Compound; Symmetry; Method; Result
NY₂; R3̄m; r²SCAN+rVV10, harmonic; "DFT (r2SCAN) frequency of the lowest-lying period-doubling lattice mode (imaginary taken as negative) 41 1/cm; maximum Γ-point phonon frequency ω_max (r²SCAN, no non-analytic term correction) 384 1/cm; r2SCAN-calculated lowest optical vibrational frequency at Γ (minus sign for imaginary modes) 137 1/cm; first moment of the normalized r2SCAN phonon density of states 225 1/cm; r2SCAN ZPE 41.9 meV atom⁻¹; upper-to-lower edge frequency ratio of the lowest phonon band gap (r2SCAN, 1 if no gap) 1.38"
PtTe5; P2/m; r²SCAN+rVV10, harmonic; "DFT (r2SCAN) frequency of the lowest-lying period-doubling lattice mode (imaginary taken as negative) 16 1/cm; maximum Γ-point phonon frequency ω_max (r²SCAN, no non-analytic term correction) 162 1/cm; r2SCAN-calculated lowest optical vibrational frequency at Γ (minus sign for imaginary modes) 42 1/cm; first moment of the normalized r2SCAN phonon density of states 103 1/cm; r2SCAN ZPE 19.2 meV atom⁻¹; upper-to-lower edge frequency ratio of the lowest phonon band gap (r2SCAN, 1 if no gap) 1"
As₂Ni₇Sb; I4/mmm; r²SCAN+rVV10, harmonic; "DFT (r2SCAN) frequency of the lowest-lying period-doubling lattice mode (imaginary taken as negative) 49 1/cm; maximum Γ-point phonon frequency ω_max (r²SCAN, no non-analytic term correction) 290 1/cm; r2SCAN-calculated lowest optical vibrational frequency at Γ (minus sign for imaginary modes) 96 1/cm; first moment of the normalized r2SCAN phonon density of states 180 1/cm; r2SCAN ZPE 33.5 meV atom⁻¹; upper-to-lower edge frequency ratio of the lowest phonon band gap (r2SCAN, 1 if no gap) 1.05"
AsNiSb; P2₁3; r²SCAN+rVV10, harmonic; "DFT (r2SCAN) frequency of the lowest-lying period-doubling lattice mode (imaginary taken as negative) 63 1/cm; maximum Γ-point phonon frequency ω_max (r²SCAN, no non-analytic term correction) 249 1/cm; r2SCAN-calculated lowest optical vibrational frequency at Γ (minus sign for imaginary modes) 89 1/cm; first moment of the normalized r2SCAN phonon density of states 174 1/cm; r2SCAN ZPE 32.4 meV atom⁻¹; upper-to-lower edge frequency ratio of the lowest phonon band gap (r2SCAN, 1 if no gap) 1.09"
Pt₅Sr; P6/mmm; r²SCAN+rVV10, harmonic; "DFT (r2SCAN) frequency of the lowest-lying period-doubling lattice mode (imaginary taken as negative) 30 1/cm; maximum Γ-point phonon frequency ω_max (r²SCAN, no non-analytic term correction) 215 1/cm; r2SCAN-calculated lowest optical vibrational frequency at Γ (minus sign for imaginary modes) 66 1/cm; first moment of the normalized r2SCAN phonon density of states 120 1/cm; r2SCAN ZPE 22.3 meV atom⁻¹; ω_upper/ω_lower of the lowest phonon gap (r2SCAN+vdW, 1 for no gap) 1"
CdMg₄Te₅; P3m1; r²SCAN+rVV10, harmonic; "DFT (r2SCAN) frequency of the lowest-lying period-doubling lattice mode (imaginary taken as negative) 7 1/cm; maximum Γ-point phonon frequency ω_max (r²SCAN, no non-analytic term correction) 286 1/cm; r2SCAN-calculated lowest optical vibrational frequency at Γ (minus sign for imaginary modes) 14 1/cm; first moment of the normalized r2SCAN phonon density of states 148 1/cm; r2SCAN ZPE 27.5 meV atom⁻¹; upper-to-lower edge frequency ratio of the lowest phonon band gap (r2SCAN, 1 if no gap) 1.07"
I₂SeY₂; R3̄m; r²SCAN+rVV10, harmonic; "DFT (r2SCAN) frequency of the lowest-lying period-doubling lattice mode (imaginary taken as negative) 14 1/cm; maximum Γ-point phonon frequency ω_max (r²SCAN, no non-analytic term correction) 230 1/cm; r2SCAN-calculated lowest optical vibrational frequency at Γ (minus sign for imaginary modes) 61 1/cm; first moment of the normalized r2SCAN phonon density of states 123 1/cm; r2SCAN ZPE 22.8 meV atom⁻¹; upper-to-lower edge frequency ratio of the lowest phonon band gap (r2SCAN, 1 if no gap) 1.11"
BO₄V; I4̄; r²SCAN+rVV10, harmonic; "DFT (r2SCAN) frequency of the lowest-lying period-doubling lattice mode (imaginary taken as negative) 18 1/cm; maximum Γ-point phonon frequency ω_max (r²SCAN, no non-analytic term correction) 1050 1/cm; r2SCAN-calculated lowest optical vibrational frequency at Γ (minus sign for imaginary modes) 137 1/cm; first moment of the normalized r2SCAN phonon density of states 532 1/cm; r2SCAN ZPE 99.0 meV atom⁻¹; upper-to-lower edge frequency ratio of the lowest phonon band gap (r2SCAN, 1 if no gap) 1.42"
As₃In₅S₃; Pmm2; r²SCAN+rVV10, harmonic; "DFT (r2SCAN) frequency of the lowest-lying period-doubling lattice mode (imaginary taken as negative) 9 1/cm; maximum Γ-point phonon frequency ω_max (r²SCAN, no non-analytic term correction) 361 1/cm; r2SCAN-calculated lowest optical vibrational frequency at Γ (minus sign for imaginary modes) 32 1/cm; first moment of the normalized r2SCAN phonon density of states 165 1/cm; r2SCAN ZPE 30.8 meV atom⁻¹; ω_upper/ω_lower of the lowest phonon gap (r2SCAN+vdW, 1 for no gap) 1.13"
laitakarite (Bi₄Se₃); -; r²SCAN+rVV10, harmonic; "DFT (r2SCAN) frequency of the lowest-lying period-doubling lattice mode (imaginary taken as negative) 15 1/cm; maximum Γ-point phonon frequency ω_max (r²SCAN, no non-analytic term correction) 167 1/cm; r2SCAN-calculated lowest optical vibrational frequency at Γ (minus sign for imaginary modes) 24 1/cm; first moment of the normalized r2SCAN phonon density of states 91 1/cm; r2SCAN ZPE 16.9 meV atom⁻¹; upper-to-lower edge frequency ratio of the lowest phonon band gap (r2SCAN, 1 if no gap) 1"
BeSnSb2; I-42d; r²SCAN+rVV10, harmonic; "DFT (r2SCAN) frequency of the lowest-lying period-doubling lattice mode (imaginary taken as negative) 46 1/cm; maximum Γ-point phonon frequency ω_max (r²SCAN, no non-analytic term correction) 492 1/cm; r2SCAN-calculated lowest optical vibrational frequency at Γ (minus sign for imaginary modes) 59 1/cm; first moment of the normalized r2SCAN phonon density of states 204 1/cm; r2SCAN ZPE 38.0 meV atom⁻¹; upper-to-lower edge frequency ratio of the lowest phonon band gap (r2SCAN, 1 if no gap) 1.11"
LiNb₂Se₄; P3̄m1; r²SCAN+rVV10, harmonic; "DFT (r2SCAN) frequency of the lowest-lying period-doubling lattice mode (imaginary taken as negative) 18 1/cm; maximum Γ-point phonon frequency ω_max (r²SCAN, no non-analytic term correction) 317 1/cm; r2SCAN-calculated lowest optical vibrational frequency at Γ (minus sign for imaginary modes) 38 1/cm; first moment of the normalized r2SCAN phonon density of states 191 1/cm; r2SCAN ZPE 35.6 meV atom⁻¹; upper-to-lower edge frequency ratio of the lowest phonon band gap (r2SCAN, 1 if no gap) 1.06"
Tb5ZnTe4; I4/m; r²SCAN+rVV10, harmonic; "DFT (r2SCAN) frequency of the lowest-lying period-doubling lattice mode (imaginary taken as negative) 35 1/cm; maximum Γ-point phonon frequency ω_max (r²SCAN, no non-analytic term correction) 173 1/cm; r2SCAN-calculated lowest optical vibrational frequency at Γ (minus sign for imaginary modes) 53 1/cm; first moment of the normalized r2SCAN phonon density of states 108 1/cm; r2SCAN ZPE 20.1 meV atom⁻¹; upper-to-lower edge frequency ratio of the lowest phonon band gap (r2SCAN, 1 if no gap) 1.08"
AsSb₃Zr₅; P6₃/mcm; r²SCAN+rVV10, harmonic; "DFT (r2SCAN) frequency of the lowest-lying period-doubling lattice mode (imaginary taken as negative) 55 1/cm; maximum Γ-point phonon frequency ω_max (r²SCAN, no non-analytic term correction) 270 1/cm; r2SCAN-calculated lowest optical vibrational frequency at Γ (minus sign for imaginary modes) 81 1/cm; first moment of the normalized r2SCAN phonon density of states 152 1/cm; r2SCAN ZPE 28.2 meV atom⁻¹; upper-to-lower edge frequency ratio of the lowest phonon band gap (r2SCAN, 1 if no gap) 1"
Sr8PtN4; R-3m; r²SCAN+rVV10, harmonic; "DFT (r2SCAN) frequency of the lowest-lying period-doubling lattice mode (imaginary taken as negative) 27 1/cm; maximum Γ-point phonon frequency ω_max (r²SCAN, no non-analytic term correction) 419 1/cm; r2SCAN-calculated lowest optical vibrational frequency at Γ (minus sign for imaginary modes) 51 1/cm; first moment of the normalized r2SCAN phonon density of states 180 1/cm; r2SCAN ZPE 33.5 meV atom⁻¹; ω_upper/ω_lower of the lowest phonon gap (r2SCAN+vdW, 1 for no gap) 1.2"
GaHgSbTe; R3m; r²SCAN+rVV10, harmonic; "DFT (r2SCAN) frequency of the lowest-lying period-doubling lattice mode (imaginary taken as negative) 11 1/cm; maximum Γ-point phonon frequency ω_max (r²SCAN, no non-analytic term correction) 212 1/cm; r2SCAN-calculated lowest optical vibrational frequency at Γ (minus sign for imaginary modes) 24 1/cm; first moment of the normalized r2SCAN phonon density of states 114 1/cm; r2SCAN ZPE 21.2 meV atom⁻¹; upper-to-lower edge frequency ratio of the lowest phonon band gap (r2SCAN, 1 if no gap) 1.05"